With r2SCAN meta-GGA, we obtain for a (112̄0) slab of HfVN₂ (P6̄m2) (slab thickness = 4.4 Å) a work function Φ of 3.65 eV.

Calculations on a (001) slab of PtCuAl₂ (P2₁) (slab thickness = 4.8 Å) with DFT (PBEsol) yield a work function Φ of 4.61 eV.

Calculations on a (001) slab of rocksalt GeC (slab thickness = 4.3 Å) with DFT-LDA yield a work function Φ of 4.88 eV.

With DFT (PBEsol), we obtain for a slab cut parallel to the (100) plane of MoPt (t_film ≈ 9 Å, surface ∥ parent {0001}_hex, Ti replacing the outermost Mo) a work function Φ of 4.72 eV.

With DFT (PBEsol), we obtain for a (112̄0) slab of MnVC₂ (P6̄m2) (slab thickness = 4.0 Å) (remark: doubtful) a work function Φ of 4.41 eV.

Calculations on a slab cut parallel to the (100) plane of Pt₃Au₂Cu (thickness: approx. 9 Å, indexing: ordered cell) with r2SCAN meta-GGA yield a work function Φ of 5.29 eV.

With DFT (PBE), we obtain for a (100) slab of Pt₅PdSi₃ (C2) (slab thickness = 12.3 Å) a work function Φ of 5.16 eV.

Calculations on a (112̄0) slab of PtCoSi₄ (R3̄m) (slab thickness = 5.8 Å) with DFT (PBEsol) yield a work function Φ of 4.95 eV.